Calculated properties

HoNaO2 (space group R-3m, #166)
functional: PBEsol+SOC
maximum spin magnetic moment on a single atom: 3.719 Bohr magnetons
magnitude of the largest atomic orbital magnetic moment: 3.137 Bohr magnetons

Hg2S5Se2Zn5 (space group R3m, #160), ε_biax = -0.8% in the (0001) plane
functional: MACE-MPA-0 (machine-learned potential)
volume: 22.8 Å^3/atom